Simulation summary

HSE06 (relaxed in HSE06) gives O-site H (H_O) in a low-density amorphous InGaZnO4 model (5.24 g/cm³) (over 21 sampled electron-trap-capable sites, EC − EF = 0 eV) (remark: a learned potential made the glass; not checked against measurements) a percentage of sites whose stable charge state is +1 of 95 % and a percentage of sites whose stable charge state is -1 of 5 %.

DD-PBE0 predicts that H_O (one H on an O site) in amorphous In-Ga-Zn oxide with In:Ga:Zn = 2:1:2 (over 19 sampled electron-trap-capable sites, EC − EF = 0 eV) (remark: a learned potential made the glass; not checked against measurements) has a percentage of sites whose stable charge state is +1 of 100 %.

DD-PBE0 gives an O vacancy holding one H in amorphous In-Ga-Zn oxide (In:Ga:Zn = 3:1:1) (20 sampled sites that can trap electrons, Fermi level at the conduction band minimum) (remark: a learned potential made the glass; not checked against measurements) a percentage of sites whose stable charge state is +1 of 100 %.

HSE06 gives amorphous indium gallium oxide (In:Ga = 1:1 in atomic ratio) with interstitial hydrogen (over 32 sampled electron-trap-capable sites, EC − EF = 0 eV) (remark: a learned potential made the glass) a percentage of sites whose stable charge state is +1 of 100 %.

DD-PBE0 predicts that interstitial H in amorphous In-Ga oxide (In:Ga = 3:1) (32 sampled sites that can trap electrons, Fermi level at the conduction band minimum) (remark: a learned potential made the glass) has a percentage of sites whose stable charge state is +1 of 100 %.

HSE06 gives an H at an O vacancy site in amorphous In Zn oxide with In and Zn in the atomic ratio 1:3 (over 21 sampled electron-trap-capable sites, EC − EF = 0 eV) (remark: a learned potential made the glass; not checked against measurements) a percentage of sites whose stable charge state is +1 of 100 %.

r²SCAN gives an O vacancy holding one H in amorphous In-Zn oxide (In:Zn = 1:2) (21 sampled sites that can trap electrons, Fermi level at the conduction band minimum) (remark: a learned potential made the glass; not checked against measurements) a percentage of sites whose stable charge state is +1 of 100 %.

r²SCAN predicts that an O vacancy holding one H in amorphous In-Ga-Zn oxide (In:Ga:Zn = 3:2:1) (23 sampled sites that can trap electrons, Fermi level at the conduction band minimum) (remark: a learned potential made the glass; not checked against measurements) has a percentage of sites whose stable charge state is +1 of 100 %.

HSE06 (relaxed in HSE06) gives H interstitial in amorphous In-Ga-Zn-O (In:Ga:Zn = 1:2:1) (over 32 sampled electron-trap-capable sites, EC − EF = 0 eV) (remark: a learned potential made the glass) a percentage of sites whose stable charge state is +1 of 94 % and a percentage of sites whose stable charge state is -1 of 6 %.

r²SCAN gives amorphous indium zinc oxide (In:Zn = 1:5 in atomic ratio) with interstitial hydrogen (over 24 sampled electron-trap-capable sites, EC − EF = 0 eV) (remark: a learned potential made the glass) a percentage of sites whose stable charge state is +1 of 100 %.